Simulation summary

DFT (r2SCAN) predicts that La3Pt4Cu2 in C2/m has a second-order elastic constant C44 of 17.0 GPa, a second-order elastic constant C55 of 33.2 GPa, a second-order elastic constant C66 of 16.0 GPa, a second-order elastic constant C15 of -12.2 GPa, a second-order elastic constant C25 of -32.8 GPa and a second-order elastic constant C35 of -12.7 GPa.

DFT (r2SCAN) predicts that Co2TiIn in Fm-3m, #225 has a d ln M/d ln V of 1.55 and a bulk modulus of 148 GPa.

r2SCAN+rVV10 gives Tl3Bi2PuS6 in C2/m, #12 a mean atoms-in-molecules (AIM) basin volume for Tl of 29.8 Å3, a mean atoms-in-molecules (AIM) basin volume for Bi of 22.0 Å3, a mean atoms-in-molecules (AIM) basin volume for Pu of 20.7 Å3 and a mean atoms-in-molecules (AIM) basin volume for S of 28.0 Å3.

r2SCAN+U shifted to the HSE06 gap predicts that NiFeGaO4 in P4122, #91 has an ordinary index n_o at 589 nm (E ⊥ c) of 2.14 and a n_c(589 nm) of 2.12.

DFT (r2SCAN) predicts that MgPt2O6 in P-31m, #162 has a bulk modulus B of 142 GPa.

r2SCAN+U predicts that Mn3Cr(PO4)6 in R3, #146 has a V/N of 12 Å³/atom.

DFT (r2SCAN) predicts that ZrSnTe in I4/mmm, #139 has a CIELAB lightness of 76, a CIELAB a* of 3, a b* value of 2 and a CIELAB chroma C* of 3.

r2SCAN+rVV10 gives Cs3Sb2 in C2/c a plasma frequency ω_p of 0.67 eV, a square root of the mean-square Fermi velocity of 1.16 ×10⁵ m/s, a ρλ of 135 ×10⁻¹⁶ Ω m², a plasma frequency along the direction where it is lowest of 0.51 eV, a maximum plasma frequency of 0.81 eV and a ρλ along the most favorable axis of 93.7 ×10⁻¹⁶ Ω m².

DFT (r2SCAN) gives Li2CaCdCl6 in R3, #146 a ΔE_hull of 19 meV atom⁻¹, a cohesive energy (E_coh) of 3.45 eV/atom and a crystal density of 2.79 g/cm^3.

hybrid DFT (HSE06) gives NaErMgCl6 in P-31c, #163 (remark: 4f levels left out) a computed bandgap of 6.6 eV.

r2SCAN+U gives Rb5Np2F12 in P-1 a Rb 4p electron count per atom (filled states) of 6.0, an occupied Rb 4p band centre relative to E_F of -11.44 eV, a Np 6d electron count per atom (filled states) of 1.1, an occupied Np 6d band centre relative to E_F of -6.16 eV, a Np 5f electron count per atom (filled states) of 3.8 and an occupied Np 5f band centre relative to E_F of -1.49 eV.

DFT (r2SCAN) predicts that CoPt4Be in P4/mmm, #123 has a V/N of 13 Å³/atom.

DFT (r2SCAN) gives Y3Pt3Zn in Cmcm, #63 a volume-specific absorption cross-section σ_abs/V of a small sphere in H₂O (400–700 nm) of 24 μm²/μm³ and a volume-specific absorption cross-section σ_abs/V of a small sphere in H₂O (700–1350 nm) of 5.2 μm²/μm³.

r2SCAN+rVV10 shifted to the HSE06 gap predicts that C10H14FN5O5 in P21, #4 has a n_∞ of 1.68, an electronic contribution to the dielectric constant of 2.83, an optical constant n at 589 nm of 1.71, a long-wavelength birefringence of 0.267, a Δn at 589 nm of 0.303 and an Abbe number of 30.

DFT (r2SCAN) predicts that elpasolite Cs2KCuF6 has an EFG V_zz (Cs) of 0.00 ×10²¹ V/m², an EFG V_zz (K) of 0.007 ×10²¹ V/m², a η of the EFG at K of 0.00, a K quadrupolar coupling constant C_Q (absolute value) of 0.011 MHz, a highest NQR transition frequency for K of 0.005 MHz and an EFG V_zz (Cu) of 0.00 ×10²¹ V/m².

r2SCAN+U+rVV10 gives RbFe2Br8 in C2/m, #12 a max. atomic-sphere spin moment m_s of 3.83 Bohr magnetons.